Simulation summary

RhAl(001)/PbZr$_{0.5}$Ti$_{0.5}$O$_3$(001)/RhAl(001) capacitor (P4mm film, Rh-terminated electrodes) under short-circuit boundary conditions, 17 cation planes thick, ending in PbO, ordered alloy, CsCl-type RhAl strained to fit the film, abrupt single-domain model, at the interface that the polarization points toward by r2SCAN+rVV10 (remark: not checked against measurements; the electrode is strained by up to 5.2%) => number of contacts from film Pb to electrode Rh, normalized by interface area 6.3 per nm², minimum d(Pb–Rh) across the interface (film Pb, electrode Rh) 2.57 Å, mean contact distance between the film's lead and the electrode's rhodium atoms 2.57 Å